Computed values

Compound, Symmetry, Functional, Result
HfNb8Mo7O32, "Fmm2, orthorhombic", r2SCAN+U, V/N 12.0 Å³ per atom
(110) NdAuGa3 surface, "I4mm, tetragonal", r2SCAN, E_vac − EF 3.84 eV
La2ZnO4, Cmce, HSE06, theoretical direct gap Eg^dir 3.28 eV; theoretical band gap with SOC 3.29 eV
Sc2NiAl8, P4/mmm, MS2, theoretical bandgap 0.00 eV